DFT results

RbMoTeO6 (space group P312), -0.5% uniaxial strain along [0001]; OFR2; average volume per atom 16.6 Å^3/atom
Mn2Ga2Ge (space group P-3m1); LDA; DOS within ~0.2 eV of E_F 0.707 states/eV per atom; spin polarisation near the Fermi level 24.04 %; highest spin moment of any atom 1.930 μB
La2Rh (space group Pnnm); PBEsol; DOS within ~0.4 eV of E_F 0.995 states/eV per atom; VRH shear modulus G 15.83 GPa; Young's modulus (Voigt–Reuss–Hill average) 42.31 GPa; highest phonon frequency at q = 0 for the cell used in the calculation 157.9 cm-1; Drude ħω_p (rms average over x, y and z) 3.062 eV; ρ_0λ averaged over transport directions 19.98 10⁻¹⁶ Ω m²
AgPS (space group Pnma), +1.2% biaxial strain in the (001) plane; PBEsol; average volume per atom 20.3 Å^3/atom
Ba4SSe3 (space group Cmmm), -2.4% biaxial strain in the (100) plane; PBEsol (remark: without LO-TO splitting); top zone-centre optical mode 189 cm-1
CaLaRhPd (space group C2); HISS; calculated energy gap 0.00 eV
Y6Ag3AuIn2 (space group I4mm); HSEsol; calculated energy gap 0.00 eV
AcScWO6 (space group P312); HSE12+SOC; calculated energy gap 5.16 eV
Mo, -0.5% uniaxial strain along [110]; r2SCAN; ρ(300 K) 5.3 μΩ cm; vs observed: unstrained Mo (Im-3m): resistivity = 5.03 μΩ cm (273 K, ideal part, residual resistivity excluded)
Sc3LuO6 (space group P3m1); optPBE-vdW; average volume per atom 11.8 Å^3/atom
Pb2AlNbO6 (space group P4/mmm); r2SCAN (remark: doubtful); electron effective mass m* 0.44 mₑ
Zr2Ni2Sn (space group Cmmm); PBEsol; enthalpy of formation -0.60 eV atom⁻¹
ScAlN2 (space group R-3m); LAK; average volume per atom 10.0 Å^3/atom
InGeCrF6 (space group P3), on the lattice of InSnCrF6; DD-r2SCANH; calculated energy gap 4.18 eV
CsCP (space group R3m); HISS+SOC; bulk modulus K 7 GPa
NaBGeO4 (space group I-4); HSE06; calculated energy gap 6.57 eV
Ba4Sr6PdPt (space group C2/m); r2SCAN; average volume per atom 50.9 Å^3/atom
Ga2SSe2 (space group Imm2), -1% biaxial strain in the (001) plane; r2SCAN; length of lattice vector a 3.796 Å; lattice parameter b 11.28 Å; lattice parameter c 5.601 Å; D_calc 4.563 g/cc; mean nearest-neighbour (NN) spacing 2.301 Å; distance from sulfur to the closest atom in its first coordination shell 2.211 Å
cubic perovskite SrFeO3; WC; DOS within ~0.4 eV of E_F 0.232 states/eV per atom; spin polarisation near the Fermi level -28.00 %; highest spin moment of any atom 2.671 μB; vs observed: ordered moment = 2.7 μB (perovskite, for Fe, 77 K, helical spin structure)
ScAl2N3 (space group P-6m2), -1.5% uniaxial strain along [1-100]; r2SCAN; average volume per atom 11.0 Å^3/atom
famatinite-type Cu3AsSe4, -0.8% uniaxial strain along [001]; HISS (remark: doubtful); calculated minimum direct band gap 0.972 eV; vs observed: unstrained Cu3AsSe4 (I-42m): band gap = 0.88 eV (298 K)
Cs2HgTe2 (space group I4/mmm); r2SCAN; average volume per atom 57.6 Å^3/atom
MgGa2SnAs4 (space group I-42m); HSE06; length of lattice vector a 5.854 Å; lattice parameter c 11.77 Å; D_calc 4.792 g/cc; mean nearest-neighbour (NN) spacing 2.514 Å; Ga–neighbour distance averaged over the 4 closest atoms 2.487 Å
Ni5Al4Si (space group P4/mmm); PBEsol; average volume per atom 11.5 Å^3/atom
full-Heusler Co2FeAl, -1.2% uniaxial strain along [001]; HSE06; total magnetic moment per atom 1.26 μ_B/atom; vs observed: unstrained Co2FeAl (L2_1, Fm-3m): saturation moment per atom = 1.32 μB (4 K)
LaGaSe2 (space group P21); r2SCAN; wavenumber of the lowest-lying optical phonon at the Brillouin zone centre (negative if imaginary) 60.58 cm-1
MnCoPtNi (space group Pmmm), +0.75% biaxial strain in the (001) plane; MACE-MPA-0 (machine-learned potential); wavenumber of the lowest-lying optical phonon at the Brillouin zone centre (negative if imaginary) 143.3 cm-1
BaPd4O8 (space group R-3m); r2SCAN; D_calc 5.501 g/cc; mean nearest-neighbour (NN) spacing 2.095 Å; length of lattice vector a 6.209 Å; mean distance between the palladium site and the 6 closest atoms 2.058 Å
Sr2Ca2AsS2Cl (space group Imm2); HSE06; calculated minimum direct band gap 1.935 eV
CdSn2As2 (space group R-3m); r2SCAN+rVV10+SOC; enthalpy of formation -0.10 eV atom⁻¹
wolframite-type GaTaO4 (space group P2/c); PBEsol; wavenumber of the lowest-lying optical phonon at the Brillouin zone centre (negative if imaginary) 113.3 cm-1; orientationally averaged electronic relative permittivity ε_r,∞ 5.076; directionally averaged long-wavelength refractive index 2.253
Hg3MgS4 (space group P-43m); r2SCAN (remark: doubtful: two programs disagree under PBEsol); lattice thermal conductivity at 300 K, averaged over x, y and z 0.700 W/m·K; directionally averaged lattice thermal conductivity at 300 K without isotope scattering 0.699 W/m·K